{"formula": "W(NtBu)2(NMe2)2 adsorbed on Si(100)-(2×1), with one OH and one H on each dimer, and every OH on the same side of the row", "case": "coverage 0.42 per nm², intact", "xc": "ωB97M-V//r2SCAN+rVV10", "remark": "not checked against measurements", "adsorption energy, negative when adsorption is favourable [eV]": -0.96}
{"formula": "SiMe4 adsorbed on α-quartz SiO2(0001) with 9.7 geminal silanols per nm²", "case": "coverage 0.70 per nm², intact", "xc": "ωB97M-V//r2SCAN+rVV10", "remark": "the same calculation in r2SCAN+rVV10 missed its lab check", "adsorption energy, negative when adsorption is favourable [eV]": -0.37}